DFT results

At the harmonic transition-state theory on RPBE//rev-vdW-DF2 level, CH3CH(CH3)NC(CH3)N* → CH3CH(CH3)NCCH3* + N* on Al/Cu-terminated θ-CuAl2(101) (remark: the surface itself rearranges; a lower minimum than the products' lies just after the saddle) shows a log10 of the backward rate constant in s⁻¹ (300 °C, per site at unit coverages) of 2.1.
According to harmonic transition-state theory on r²SCAN+rVV10//rev-vdW-DF2, the surface reaction cyclo[C(CH2CH3)(SiI2)CHCHCHCH](ads) → EtCp(ads) + SiI2(ads) on CoSi2(110) with mixed Co/Si termination (remark: the same calculation in rev-vdW-DF2 missed its lab check on barriers; an adsorbate has partly split) has a log10 of the backward rate constant in s⁻¹ (300 °C, per site at unit coverages) of 3.9.
According to harmonic transition-state theory on optB88-vdW//rev-vdW-DF2, the reaction HCOOH* → CHOH* + O* on Ir(211) precovered with 1.6 acac per nm² (1.82 nm² cell, acac: acetylacetonate) (remark: the same calculation in rev-vdW-DF2 missed its lab check on clean surfaces' barriers; the layer has a lower arrangement that the search missed; counts from the reactant's rearranged layer; the top may be too high, as its layer is in a higher form than the reactant's; the search may have missed a lower arrangement of the layer) has a log10 of the backward rate constant in s⁻¹ (300 °C, per site at unit coverages) of 0.5.
At the harmonic transition-state theory on RPBE//rev-vdW-DF2 level, the surface reaction CH3CH2OH(ads) → CH3CHOH(ads) + H(ads) on Cp-covered Mo(110) (2.3 Cp nm⁻²) (surface cell area 1.75 nm²) shows a log10 of the backward rate constant in s⁻¹ (300 °C, per site at unit coverages) of 2.7.
According to harmonic transition-state theory on RPBE//rev-vdW-DF2, SiH3Cl* dissociation to SiH3* and Cl* on the Co/Si-terminated CoSi(100) surface with 13.7 preadsorbed Si atoms per nm² (surface cell area 1.17 nm²) has a log10 of the backward rate constant in s⁻¹ (300 °C, per site at unit coverages) of -6.6 and a log10 of the reaction probability per collision from the gas (300 °C) of -12.0.
According to harmonic transition-state theory on optB88-vdW//rev-vdW-DF2, the reaction Ni(tmeda)(C2H5)Cl* → Ni(tmeda)(C2H4)Cl* + H* on Al-terminated NiAl(100) (tmeda: tetramethylethylenediamine) (remark: the same calculation in rev-vdW-DF2 missed its lab check on barriers; a bond is so stretched that an adsorbate may be little more than its pieces; the path may rise further; only an estimate, as no saddle converged) has a log10 of the backward rate constant in s⁻¹ (300 °C, per site at unit coverages) of 2.0.
According to harmonic transition-state theory on RPBE//rev-vdW-DF2, decomposition of adsorbed Zn(C2H5)2 to adsorbed Zn(C2H5) and adsorbed C2H5 on the Ni(111) surface (remark: it probably has a faster way to split; no saddle, as the path falls straight to the products) has a log10 of the backward rate constant in s⁻¹ (300 °C, per site at unit coverages) of 1.6 and a log10 of the reaction probability per collision from the gas (300 °C) of -8.4.
According to harmonic transition-state theory on rev-vdW-DF2, the surface reaction SiBr2(a) → SiBr(a) + Br(a) on the Si termination of NbSi2(10-12) in the presence of 15.6 preadsorbed Si atoms per nm² (surface cell area 1.53 nm²) (remark: this method missed its lab check on clean surfaces' barriers; the surface itself rearranges; the layer rearranges into a lower form than its reference; an adsorbed state may be short-lived; the layer has a lower arrangement that the search missed; the layer is metastable) has a log10 of the backward rate constant in s⁻¹ (300 °C, per site at unit coverages) of 7.5.
According to harmonic transition-state theory on r²SCAN+rVV10//rev-vdW-DF2, the reaction Hf(CH3)2(NH3)Cp2* → Hf(CH3)2Cp2* + NH3* on Hf/N-terminated HfN(100) (remark: the same calculation in rev-vdW-DF2 missed its lab check on barriers; an adsorbed state has a lower form, perhaps behind a barrier; no saddle was found on the path) has a log10 of the backward rate constant in s⁻¹ (300 °C, per site at unit coverages) of 13.1.
At the harmonic transition-state theory on optB88-vdW//rev-vdW-DF2 level, CH3CH2I* → CH2CH2I* + H* on Rh(111) at an hfac precoverage of 1.3 nm⁻² (1.57 nm² cell, hfac: hexafluoroacetylacetonate) (remark: the same calculation in rev-vdW-DF2 missed its lab check on clean surfaces' barriers; an adsorbed state may be short-lived; further bonds break past the saddle) shows a log10 of the backward rate constant in s⁻¹ (300 °C, per site at unit coverages) of 8.3.
At the harmonic transition-state theory on optB88-vdW//rev-vdW-DF2 level, the reaction Ru(CH3CH)Cp(CO)2* → RuCp(CO)2* + CH3CH* on Ru(10-15) (remark: the same calculation in rev-vdW-DF2 missed its lab check on barriers; an adsorbate's ring lies on the surface, and has nearly left its metal) shows a log10 of the backward rate constant in s⁻¹ (300 °C, per site at unit coverages) of -1.5.
At the harmonic transition-state theory on optB88-vdW//rev-vdW-DF2 level, the reaction Si3H8* + F* → SiH3SiH2SiH2* + HF* on Si-terminated tetragonal MoSi2(112) precovered with 14.5 F per nm² (surface cell area 1.24 nm²) (remark: the same calculation in rev-vdW-DF2 missed its lab check on clean surfaces' barriers; the surface itself rearranges; an adsorbed state may be short-lived; the layer rearranges into a higher form than its reference, and a lower one may exist; the layer has a lower arrangement that the search missed; the barrier may be far too high, as the path may not begin at the reactant's lowest pose; may include a further rebuilding of the surface) shows a log10 of the backward rate constant in s⁻¹ (300 °C, per site at unit coverages) of -5.3.